formula & symmetry & theory & remark & K$_{2}$CaSnO$_{4}$–Rb$_{2}$CaSnO$_{4}$ mixing energy (P2/m endmembers as reference) [meV/atom] \\
\hline
monoclinic RbKCaSnO$_{4}$ & P2/m, #10 & hybrid DFT (HSE06) & doubtful: it includes the strain energy of another functional's geometry & -11.86 \\